## Y3WN5 (space group P4/nmm, #129)
r2SCAN meta-GGA results
magnetic moment per atom: 0.00 Bohr magnetons per atom

## Re2RuZn2P3 (space group P21/m)
r²SCAN+rVV10 results
magnetic moment per atom: 0.00 Bohr magnetons per atom

## AuSb2O6 (space group C2/m)
r²SCAN+rVV10 results
magnetic moment per atom: 0.00 Bohr magnetons per atom

## AgGaNb2S5 (space group P3m1, #156)
r²SCAN+rVV10 results
magnetic moment per atom: 0.00 Bohr magnetons per atom

## LaCo3Ga2 (space group P6/mmm, #191)
r2SCAN meta-GGA results
magnetic moment per atom: 0.00 Bohr magnetons per atom

## FeVO3 (space group R3c, #161)
r²SCAN+U results
magnetic moment per atom: 0.00 Bohr magnetons per atom
expt.: FeVO3 (phase not stated): saturation moment per atom 0.03 μB (4.2 K, at 11 kG, weak net moment, vibrating coil magnetometer)

## Th3P4-type Zr3N4
r2SCAN meta-GGA results
magnetic moment per atom: 0.00 Bohr magnetons per atom

## ThOsSiO (space group P4/nmm, #129)
r2SCAN meta-GGA results
magnetic moment per atom: 0.00 Bohr magnetons per atom

## Y3MgSn2 (space group P4/mmm, #123)
r2SCAN meta-GGA results
magnetic moment per atom: 0.02 Bohr magnetons per atom

## Ba2Ge2Bi (space group C2/m, #12)
r2SCAN meta-GGA results
magnetic moment per atom: 0.00 Bohr magnetons per atom

## BaSrBe4P4 (space group Cmmm, #65)
r2SCAN meta-GGA results
magnetic moment per atom: 0.00 Bohr magnetons per atom

## Mn2Rh2C (space group P4/mmm, #123)
r2SCAN meta-GGA results
magnetic moment per atom: 0.00 Bohr magnetons per atom